DFT results

With r2SCAN+rVV10, we obtain for a free-standing (100) film of 8 cation layers cut from tetragonal (P42/nmc) Hf0.5Zr0.5O2 (indexed on a 3.6 × 3.6 × 5.2 Å cell, Hf and Zr in alternate planes, with 3 HF taken up on each face per 37 Å² cell) (remark: not checked against measurements; it may have no barrier to the lower form; sensitive to the arrangement of H; only metastable) an average bond length of 3-fold cation-coordinated OH at the termination with the lower vacuum level of 2.27 angstrom, an average partial charge (Bader) on OH attached to 3 cations on the face where the vacuum level is lower of -0.67 e, a mean bond distance of H₂O attached to 1 cation on the side with the lower vacuum level of 2.17 angstrom and an average Bader charge of H₂O bonded to 1 cation on the surface with the lower vacuum level of 0.06 e.